At the MACE-MPA-0 (machine-learned potential) level, FeCoNi2 (space group P4/mmm) shows a single-crystal elastic constant C44 of 128.5 GPa, a highest Γ-point phonon frequency of the simulation cell of 259.7 cm⁻¹, a ν_VRH of 0.288, an isotropic aggregate VP of 6.192 km/s, a polycrystalline shear wave velocity of 3.377 km/s and a θD from the mean sound velocity of 500.9 K.

According to MACE-MPA-0 (machine-learned potential), AlFe6NSc (space group P4/mmm) (superlattice, 2/2 stacking) has a single-crystal elastic constant C44 of 71.64 GPa, a ν_VRH of 0.359, an isotropic aggregate VP of 5.750 km/s, a polycrystalline shear wave velocity of 2.699 km/s and a θD from the mean sound velocity of 399.8 K.

According to MACE-MPA-0 (machine-learned potential), AgCeOS (space group P4/nmm) has a single-crystal elastic constant C44 of 38.37 GPa, a highest Γ-point phonon frequency of the simulation cell of 370.8 cm⁻¹, a ν_VRH of 0.276, an isotropic aggregate VP of 4.394 km/s, a polycrystalline shear wave velocity of 2.443 km/s and a θD from the mean sound velocity of 309.8 K.

According to PET-OMat-S (machine-learned potential), GaIr2Mo (space group P4/mmm) has a single-crystal elastic constant C44 of 118.1 GPa, a highest Γ-point phonon frequency of the simulation cell of 260.5 cm⁻¹, a ν_VRH of 0.293, an isotropic aggregate VP of 5.151 km/s, a polycrystalline shear wave velocity of 2.789 km/s and a θD from the mean sound velocity of 378.8 K.

At the SevenNet-l3i5 (machine-learned potential) level, InPtSi (space group P4/nmm) shows a single-crystal elastic constant C44 of 6.37 GPa, a highest Γ-point phonon frequency of the simulation cell of 273.6 cm⁻¹, a ν_VRH of 0.436, an isotropic aggregate VP of 3.373 km/s, a polycrystalline shear wave velocity of 1.137 km/s and a θD from the mean sound velocity of 143.6 K.

At the MACE-MPA-0 (machine-learned potential) level, AgAuCuI4 (space group I-4) shows a single-crystal elastic constant C44 of 6.80 GPa, a ν_VRH of 0.319, an isotropic aggregate VP of 1.762 km/s, a polycrystalline shear wave velocity of 0.909 km/s and a θD from the mean sound velocity of 91.86 K.

According to MACE-MPA-0 (machine-learned potential), Hf2Sc2IrNi2Zn (space group R-3m) (2 + 2 superlattice) has a single-crystal elastic constant C44 of 37.64 GPa, a highest Γ-point phonon frequency of the simulation cell of 214.3 cm⁻¹, a ν_VRH of 0.336, an isotropic aggregate VP of 4.261 km/s, a polycrystalline shear wave velocity of 2.116 km/s and a θD from the mean sound velocity of 274.3 K.

According to GGA-PBEsol, Cu2KNaSeTe (space group P-3m1) (superlattice, 2/2 stacking) has a single-crystal elastic constant C44 of 14.16 GPa, a ν_VRH of 0.263, an isotropic aggregate VP of 3.769 km/s, a polycrystalline shear wave velocity of 2.138 km/s and a θD from the mean sound velocity of 246.4 K.

At the MACE-MPA-0 (machine-learned potential) level, Hf2RuTa2W (space group P4/mmm) (superlattice, 1/1 stacking) shows a single-crystal elastic constant C44 of 45.29 GPa, a highest Γ-point phonon frequency of the simulation cell of 178.7 cm⁻¹, a ν_VRH of 0.360, an isotropic aggregate VP of 4.280 km/s, a polycrystalline shear wave velocity of 2.004 km/s and a θD from the mean sound velocity of 255.4 K.

At the WC level, AgInS2 (space group R-3m) shows a single-crystal elastic constant C44 of 15.50 GPa, a ν_VRH of 0.371, an isotropic aggregate VP of 4.295 km/s, a polycrystalline shear wave velocity of 1.945 km/s and a θD from the mean sound velocity of 242.5 K. In experiments on AgInS2 (chalcopyrite, I-42d), the Debye temperature is 201 K.

At the MACE-MPA-0 (machine-learned potential) level, FeNi4 (space group I4/m) shows a single-crystal elastic constant C44 of 136.4 GPa, a ν_VRH of 0.299, an isotropic aggregate VP of 6.141 km/s, a polycrystalline shear wave velocity of 3.291 km/s and a θD from the mean sound velocity of 490.2 K.

According to MACE-MPA-0+D3(BJ) (machine-learned potential), CsGdSe2 (space group R-3m) has a single-crystal elastic constant C44 of 24.10 GPa, a highest Γ-point phonon frequency of the simulation cell of 167.5 cm⁻¹, a ν_VRH of 0.237, an isotropic aggregate VP of 3.420 km/s, a polycrystalline shear wave velocity of 2.008 km/s and a θD from the mean sound velocity of 207.5 K.